Simulation summary

Within r2SCAN+D3(BJ), AsNS2F6 (No. 12) (at 0.5 GPa) is found to have a volume of 15.0 Å3/atom. lithium hafnium chloride (No. 148) was studied in SevenNet-l3i5+D3(BJ) (machine-learned potential), where its volume equals 22.0 Å3/atom. Within r2SCAN+D3(BJ), K3AuI2 (No. 139) is found to have a volume of 41.0 Å3/atom. Zr2NbAu (No. 123) was studied in r2SCAN meta-GGA, where its volume equals 20.0 Å3/atom. Within r2SCAN meta-GGA, ordered Mn2FeGe0.5Si0.5 (No. 115) (at 4 GPa) (remark: doubtful) is found to have a volume of 11.5 Å3/atom. TaPt2S3Te2Se (No. 8) was studied in r2SCAN+D3(BJ), where its volume equals 22.0 Å3/atom. Within HISS, MgCuZn2Se4 (No. 121) is found to have a volume of 23.0 Å3/atom. Ag2GeCdCl6 (R3) was studied in MACE-MPA-0 (machine-learned potential), where its volume equals 25.3 Å3/atom. Al2SeSCl2 (No. 2) was studied in DFT-LDA, where its volume equals 23.2 Å3/atom. WRuN (P2/m) was studied in DFT (PBEsol), where its volume equals 11.4 Å3/atom. InCu4Sn (No. 216) was studied in PET-OMat-S (machine-learned potential), where its volume equals 15.5 Å3/atom. Within r2SCAN meta-GGA, CdZn3S4 (R3m) is found to have a volume of 20.9 Å3/atom. Ru5Ge2Si3 (P4/mmm) was studied in PET-OMAD-S (machine-learned potential), where its volume equals 12.8 Å3/atom. MgY3GaSi (I4/mmm) was studied in PET-OMAD-S (machine-learned potential), where its volume equals 23.0 Å3/atom. In4BAs5 (No. 160) was studied in r2SCAN+rVV10, where its volume equals 25.3 Å3/atom. La3YBi4 (No. 65) was studied in DFT (PBEsol), where its volume equals 34.0 Å3/atom.